| crystal | space group | case | method | remark | result |
|---|---|---|---|---|---|
| SnCdP2 | #156 | (11-20) surface, 4.2 Å film | GGA-PBEsol | - | mean NN distance 2.440 Å; slab thickness between the outermost nuclei 2.912 Å; minimum distance between any two atoms 2.415 Å |
| TaWMo | Fmm2 | (010) surface, 11.5 Å film | GGA-PBE | - | mean NN distance 2.732 Å; slab thickness between the outermost nuclei 9.257 Å; minimum distance between any two atoms 2.694 Å |
| ZnHgO2 | #65 | (110) surface, 18.3 Å film | GGA-PBE | - | mean NN distance 2.044 Å; slab thickness between the outermost nuclei 15.92 Å; minimum distance between any two atoms 1.963 Å |
| elpasolite (AlNaK2F6) | - | (110) surface, 8.6 Å film | r²SCAN | - | mean NN distance 2.019 Å; slab thickness between the outermost nuclei 8.066 Å; minimum distance between any two atoms 1.751 Å |
| Sn | #225 | (111) surface, 8.2 Å film | r²SCAN | - | mean NN distance 3.148 Å; slab thickness between the outermost nuclei 4.938 Å; minimum distance between any two atoms 3.148 Å |
| rutile TiO2 | #136 | (001) surface, 4.4 Å film | GGA-PBEsol | - | mean NN distance 1.867 Å; slab thickness between the outermost nuclei 2.863 Å; minimum distance between any two atoms 1.851 Å |
| Nb2HfCN2 | #71 | (001) surface, 14.1 Å film | GGA-PBEsol | - | mean NN distance 2.160 Å; slab thickness between the outermost nuclei 12.46 Å; minimum distance between any two atoms 2.065 Å |
| Si2CGe | #186 | (10-10) surface, 14.7 Å film | GGA-PBEsol | - | mean NN distance 2.024 Å; slab thickness between the outermost nuclei 15.17 Å; minimum distance between any two atoms 1.828 Å |
| MoGeSi | #65 | (100) surface, 4.6 Å film | GGA-PBE | - | mean NN distance 2.571 Å; slab thickness between the outermost nuclei 2.869 Å; minimum distance between any two atoms 2.486 Å |
| BiSbTe3 | #160 | two-dimensional crystal, 3 layers | PBE+D3(BJ) | - | mean NN distance 3.053 Å; thickness excluding van der Waals radii 27.65 Å; mean interlayer spacing ⟨d⟩ 10.10 Å |
| cubic perovskite MgKF3 | #221 | - | GGA-PBE | doubtful | mean NN distance 2.193 Å |
| MoTaN2 | #164 | (10-10) surface, 5.0 Å film | GGA-PBEsol | - | mean NN distance 2.105 Å; slab thickness between the outermost nuclei 3.747 Å; minimum distance between any two atoms 2.094 Å |
| HfZrO4 | Pmmn | (010) surface, 5.4 Å film | GGA-PBE | - | mean NN distance 2.060 Å; slab thickness between the outermost nuclei 3.966 Å; minimum distance between any two atoms 2.022 Å |
| FeSi-type RuSi | P213 | (001) surface, 9.4 Å film | GGA-PBEsol | - | mean NN distance 2.401 Å; slab thickness between the outermost nuclei 7.748 Å; minimum distance between any two atoms 2.379 Å |
| AlB4As5 | R3m | (11-20) surface, 3.5 Å film | GGA-PBEsol | - | mean NN distance 2.018 Å; slab thickness between the outermost nuclei 2.978 Å; minimum distance between any two atoms 1.962 Å |
| BiSbOS2 | - | sheet | r²SCAN | - | mean NN distance 2.328 Å; thickness excluding van der Waals radii 3.285 Å; lattice parameter a 4.141 Å; b 10.31 Å; Sb–neighbour distance averaged over the 3 closest atoms 2.373 Å; Bi–neighbour distance averaged over the 3 closest atoms 2.444 Å |
| Mg2SrBa | - | (010)-oriented slab, about 8 Å thick (on the ordered crystal's own axes), with Rb for the outermost Ba | GGA-PBE | - | mean NN distance 3.323 Å; thickness excluding van der Waals radii 7.794 Å; first-neighbor distance from a substitutional site to the film's host atoms 4.019 Å |
| In5P3As2 | #160 | (11-20) surface, 6.4 Å film | GGA-PBE | - | mean NN distance 2.592 Å; slab thickness between the outermost nuclei 4.925 Å; minimum distance between any two atoms 2.540 Å |
| Ru2SrAs2 | #139 | (100) surface, 6.2 Å film | GGA-PBEsol | - | mean NN distance 2.555 Å; slab thickness between the outermost nuclei 4.328 Å; minimum distance between any two atoms 2.343 Å |
| CrB-type NiB | - | (001) surface, 6.0 Å film | GGA-PBE | - | mean NN distance 1.930 Å; slab thickness between the outermost nuclei 4.352 Å; minimum distance between any two atoms 1.783 Å |
| InSe | #58 | (010) surface, 11.1 Å film | GGA-PBEsol | - | mean NN distance 2.716 Å; slab thickness between the outermost nuclei 8.335 Å; minimum distance between any two atoms 2.651 Å |
| L10 PdNi | #123 | (110) surface, 7.7 Å film | GGA-PBE | - | mean NN distance 2.567 Å; slab thickness between the outermost nuclei 5.836 Å; minimum distance between any two atoms 2.525 Å |
| orthorhombic perovskite ZrSrO3 | #62 | (001) surface, 5.8 Å film | r²SCAN | - | mean NN distance 2.089 Å; slab thickness between the outermost nuclei 4.750 Å; minimum distance between any two atoms 1.938 Å |
| InSbSTe2 | R3m | sheet, 3 layers | PBE+D3(BJ) | - | mean NN distance 2.851 Å; thickness excluding van der Waals radii 25.57 Å; mean interlayer spacing ⟨d⟩ 9.394 Å |
| marcasite FeTe2 | #58 | (010) surface, 15.4 Å film | GGA-PBEsol | - | mean NN distance 2.498 Å; slab thickness between the outermost nuclei 14.45 Å; minimum distance between any two atoms 2.446 Å |
| hcp Cu | #194 | (0001) surface, 4.1 Å film | r²SCAN | - | mean NN distance 2.518 Å; slab thickness between the outermost nuclei 2.050 Å; minimum distance between any two atoms 2.518 Å |
| La2Sb | I4/mmm | (100) surface, 7.0 Å film | GGA-PBE | - | mean NN distance 3.306 Å; slab thickness between the outermost nuclei 5.869 Å; minimum distance between any two atoms 3.263 Å |
| WSiC2 | #31 | (010) surface, 13.3 Å film | GGA-PBEsol | - | mean NN distance 1.902 Å; slab thickness between the outermost nuclei 11.61 Å; minimum distance between any two atoms 1.863 Å |
| Ga2Au | - | (111)-oriented slab, about 7 Å thick, with Al for the outermost Ga | GGA-PBE | - | mean NN distance 2.624 Å; thickness excluding van der Waals radii 4.771 Å; first-neighbor distance from a substitutional site to the film's host atoms 2.596 Å |
| Mg3Br4Cl2 | - | two-dimensional crystal | GGA-PBEsol | - | mean NN distance 2.573 Å; thickness excluding van der Waals radii 3.060 Å; lattice parameter a 6.487 Å; b 11.23 Å; Cl–neighbour distance averaged over the 3 closest atoms 2.509 Å; Br–neighbour distance averaged over the 3 closest atoms 2.660 Å |
| greenockite (CdS) | - | (11-20) surface, 6.3 Å film | GGA-PBE | - | mean NN distance 2.506 Å; slab thickness between the outermost nuclei 4.439 Å; minimum distance between any two atoms 2.473 Å |
| Hf2S | #194 | (10-10) surface, 8.8 Å film | GGA-PBE | - | mean NN distance 2.575 Å; slab thickness between the outermost nuclei 7.560 Å; minimum distance between any two atoms 2.524 Å |